DFT results

formula & space group & case & theory & remark & result \\
\hline
WMoGe2Si2 & Cmmm & neutral W vacancy, 36-atom cell & r²SCAN+D3(BJ) & - & N(E) within ~0.4 eV of E$_F$ 0.126 states/eV per atom \\
ScZrGa$_2$Ge$_2$ & Amm2 & - & LDA & - & N(E) within ~0.4 eV of E$_F$ 0.434 states/eV per atom \\
Co$_3$Cu$_2$ & P$\bar{3}$m1 & Ru$_{Co}$ defect (site 2 of 3), 16.7% Ru & GGA-PBEsol & - & N(E) within ~0.4 eV of E$_F$ 0.849 states/eV per atom; spin polarisation in the vicinity of the Fermi level -26.43 %; total magnetic moment per cell 7.016 μB; highest spin moment of any atom 1.603 μB \\
Al$_5$Ga$_7$C$_3$ & P1 & - & GGA-PBEsol & - & N(E) within ~0.4 eV of E$_F$ 0.268 states/eV per atom \\
rutile CrO2 & P42/mnm & - & vdW-DF2 & - & N(E) within ~0.4 eV of E$_F$ 0.287 states/eV per atom; spin polarisation in the vicinity of the Fermi level 99.53 %; highest spin moment of any atom 2.084 μB \\
hexagonal GaTe & P63/mmc & Ge substituting for Ga, 1 in 16 & LDA & - & N(E) within ~0.4 eV of E$_F$ 0.098 states/eV per atom \\
SiC & Pm & - & r²SCAN & - & N(E) within ~0.4 eV of E$_F$ 0.116 states/eV per atom \\
Cd2SSe & R-3m & neutral Se vacancy, 28-atom cell & PBE+D3 & - & N(E) within ~0.4 eV of E$_F$ 0.123 states/eV per atom \\
fcc Cu & - & - & GGA-PBEsol & - & N(E) within ~0.4 eV of E$_F$ 0.326 states/eV per atom \\
TaNbC2 & R-3m & neutral C vacancy, 28-atom cell & GGA-PBE & - & N(E) within ~0.4 eV of E$_F$ 0.355 states/eV per atom \\
LiRuZn$_2$ & Fm$\bar{3}$m & - & r²SCAN+SOC & - & N(E) within ~0.4 eV of E$_F$ 0.469 states/eV per atom \\
post-perovskite CaRhO$_3$ & - & - & r²SCAN & - & N(E) within ~0.4 eV of E$_F$ 0.294 states/eV per atom; spin polarisation in the vicinity of the Fermi level -71.14 %; highest spin moment of any atom 0.583 μB \\
PbGeSi$_6$C$_6$Sn$_2$ & Pm & - & rVV10 & - & N(E) within ~0.4 eV of E$_F$ 0.165 states/eV per atom \\
SrAlSi & P$\bar{6}$m2 & Bi$_{Si}$ defect, 1 in 8 & GGA-PBEsol & - & N(E) within ~0.4 eV of E$_F$ 0.423 states/eV per atom \\
Ni$_3$Cd$_2$Sn$_2$ & C2/m & - & LDA & - & N(E) within ~0.4 eV of E$_F$ 0.599 states/eV per atom \\
CaGaN & P4/nmm & C substituting for N, 1 in 8 & GGA-PBEsol & doubtful: the k-mesh, or the interpolation on it, may be too coarse & N(E) within ~0.4 eV of E$_F$ 0.209 states/eV per atom \\
ZrTi2PtSi4 & Pm & Ge substituting for Si (site 1 of 4), 1 in 16 & revTPSS & - & N(E) within ~0.4 eV of E$_F$ 0.582 states/eV per atom \\
CoWP & Pnma & - & r²SCAN & - & N(E) within ~0.4 eV of E$_F$ 0.552 states/eV per atom \\
C15 TaV$_2$ & - & neutral Va$_{V}$ defect, 24-atom cell & TPSS & doubtful & N(E) within ~0.4 eV of E$_F$ 1.063 states/eV per atom \\
IrCo$_3$ & P$\bar{6}$m2 & Mn$_{Ir}$ defect, 25% Mn & r²SCAN & - & N(E) within ~0.4 eV of E$_F$ 0.819 states/eV per atom; spin polarisation in the vicinity of the Fermi level -49.98 %; total magnetic moment per cell 26.56 μB; highest spin moment of any atom 3.329 μB \\
cubic double perovskite Sr$_2$CrReO$_6$ & - & - & PW91 & doubtful & N(E) within ~0.4 eV of E$_F$ 0.229 states/eV per atom; spin polarisation in the vicinity of the Fermi level -89.04 %; highest spin moment of any atom 2.322 μB \\
TaWMoN$_3$ & Pmn2$_1$ & neutral Vac$_{N}$ defect (next to 2 Mo, 3 Ta and 1 W), 24-atom cell & GGA-PBEsol & - & N(E) within ~0.4 eV of E$_F$ 0.398 states/eV per atom \\
BaCaAl$_8$ & Cmmm & - & GGA-PBE & - & N(E) within ~0.4 eV of E$_F$ 0.301 states/eV per atom \\
Li2AuGa & F-43m & Al substituting for Ga, 1 in 8 & GGA-PBEsol & - & N(E) within ~0.4 eV of E$_F$ 0.302 states/eV per atom \\
TiPt$_3$Si$_3$Ge & Pm & - & GGA-PBE & - & N(E) within ~0.4 eV of E$_F$ 0.494 states/eV per atom \\
HfSn$_2$ & P6$_2$22 & Ti$_{Hf}$ defect, 11.1% Ti & r²SCAN & - & N(E) within ~0.4 eV of E$_F$ 0.392 states/eV per atom \\
B$_8$N$_7$P & Pm & Si$_{B}$ defect (site 6 of 8), 6.25% Si & GGA-PBEsol & - & N(E) within ~0.4 eV of E$_F$ 0.055 states/eV per atom \\
Si$_4$Ge$_3$C & P$\bar{4}$2m & under -3% of biaxial strain in the (001) plane & GGA-PBEsol & - & N(E) within ~0.4 eV of E$_F$ 0.132 states/eV per atom \\
zinc-blende SnGe & - & - & LDA & doubtful & N(E) within ~0.4 eV of E$_F$ 0.068 states/eV per atom \\
Si$_4$Sn$_3$Ge & P$\bar{4}$3m & Sb$_{Sn}$ defect, 8.33% Sb & r²SCAN & - & N(E) within ~0.4 eV of E$_F$ 0.229 states/eV per atom \\
SnC & Pnnm & As$_{Sn}$ defect, 6.25% As & GGA-PBEsol & - & N(E) within ~0.4 eV of E$_F$ 0.157 states/eV per atom \\
fluorite-type CrH$_2$ & - & Sn$_{Cr}$ defect, 1 in 8 & GGA-PBEsol & not the ground state & N(E) within ~0.4 eV of E$_F$ 0.446 states/eV per atom; spin polarisation in the vicinity of the Fermi level 33.91 %; total magnetic moment per cell 18.99 μB; highest spin moment of any atom 2.608 μB \\